compound & symmetry & system & method & result \\
\hline
Zr6RuBi2 & P31m & - & HSE06 & density of states N(E) averaged over approximately E_F ± 0.4 eV 0.683 states/eV per atom \\
LaPdNi3B & P6/mmm & Mn substituting for Ni, 1 in 18 & PBEsol & density of states N(E) averaged over approximately E_F ± 0.4 eV 0.494 states/eV per atom; spin polarization around the Fermi energy -11.31 %; M_tot per cell 2.156 Bohr magnetons; maximum local spin moment 2.207 Bohr magnetons \\
NbW3S6Se2 & P-6m2 & neutral V_Se defect, 36-atom cell & r²SCAN+rVV10 & density of states N(E) averaged over approximately E_F ± 0.4 eV 0.207 states/eV per atom \\
Ti4O5 & I4/m & S_O defect (5-fold site), 1 in 20 & GFN1-xTB (tight binding) & density of states N(E) averaged over approximately E_F ± 0.4 eV 1.959 states/eV per atom \\
TaIrCo & P6_3/mmc & Nb_Ta defect, 16.7% Nb & HSE06 & density of states N(E) averaged over approximately E_F ± 0.4 eV 0.498 states/eV per atom \\
D022 tantalum trialuminide & I4/mmm & Sc_Ta defect, 1 in 9 & HSE06 & density of states N(E) averaged over approximately E_F ± 0.4 eV 0.165 states/eV per atom \\
Ti5CuSb2 & C2/c & Zn_Cu defect, 1 in 4 & r2SCAN & density of states N(E) averaged over approximately E_F ± 0.4 eV 1.011 states/eV per atom \\
A15 Nb3Rh & - & W_Nb defect, 16.7% W & PBEsol & density of states N(E) averaged over approximately E_F ± 0.4 eV 0.974 states/eV per atom \\
WPdNi2Ge2 & P4mm & neutral Pd_Ni defect, 24-atom cell & HISS & density of states N(E) averaged over approximately E_F ± 0.4 eV 0.427 states/eV per atom \\
D03 Fe3Ge & - & Pt_Fe defect (next to 8 Fe), 16.7% Pt & LDA & density of states N(E) averaged over approximately E_F ± 0.4 eV 0.882 states/eV per atom; spin polarization around the Fermi energy -31.63 %; M_tot per cell 10.93 Bohr magnetons; maximum local spin moment 2.304 Bohr magnetons \\
Ag2CuSn & P4/mmm & Mn_Cu defect, 1 in 8 & LDA & density of states N(E) averaged over approximately E_F ± 0.4 eV 0.332 states/eV per atom; spin polarization around the Fermi energy -7.74 %; M_tot per cell 4.037 Bohr magnetons; maximum local spin moment 3.738 Bohr magnetons \\
Rh2Cu5 & P-1 & Pt_Cu defect (next to 8 Cu and 4 Rh), 1 in 20 & LDA & density of states N(E) averaged over approximately E_F ± 0.4 eV 1.000 states/eV per atom \\
Ca2Co3O8 & C2/m & - & mTASK & density of states N(E) averaged over approximately E_F ± 0.4 eV 0.241 states/eV per atom; spin polarization around the Fermi energy -98.66 %; maximum local spin moment 0.863 Bohr magnetons \\
Pt8In2P & P4/mmm & neutral P_Pt defect (site 3 of 3), 33-atom cell & PBEsol & density of states N(E) averaged over approximately E_F ± 0.4 eV 0.359 states/eV per atom \\
Sn3Ge5Si4 & Pm & B_Si defect (next to 3 Ge and 1 Si), 6.25% B & LDA & density of states N(E) averaged over approximately E_F ± 0.4 eV 0.098 states/eV per atom \\
HfZrSnN & P-6m2 & neutral Zr_i defect, 32-atom cell & r²SCAN+SOC & density of states N(E) averaged over approximately E_F ± 0.4 eV 0.419 states/eV per atom \\